Computed values

the Mo(111) surface reaction Cp + O → cyclo[CCHCHCHCH] + OH (all species adsorbed) was studied in harmonic transition-state theory on optB88-vdW//rev-vdW-DF2 (remark: the same calculation in rev-vdW-DF2 missed its lab check on barriers; the barrier may be far too high, as the path may not begin at the reactant's lowest pose), where its log10 of the forward rate constant in s⁻¹ (200 °C, per site at unit coverages) equals -0.4, its log10 of the forward rate constant in s⁻¹ (300 °C, per site at unit coverages) equals 1.9, its log10 of the forward rate constant in s⁻¹ (400 °C, per site at unit coverages) equals 3.5 and its log10 of the backward rate constant in s⁻¹ (300 °C, per site at unit coverages) equals 7.0.
Within harmonic transition-state theory on rev-vdW-DF2, the decomposition of surface-bound CH<sub>3</sub>CNHCH<sub>3</sub> to surface-bound CH<sub>3</sub>CNHCH<sub>2</sub> and hydrogen adatom on Ru(10-15) (remark: this method missed its lab check on barriers) is found to have a log10 of the forward rate constant in s⁻¹ (200 °C) of 7.3, a log10 of the forward rate constant in s⁻¹ (300 °C) of 8.2, a log10 of the forward rate constant in s⁻¹ (400 °C) of 8.8 and a log10 of the backward rate constant in s⁻¹ (300 °C, per site at unit coverages) of 5.1.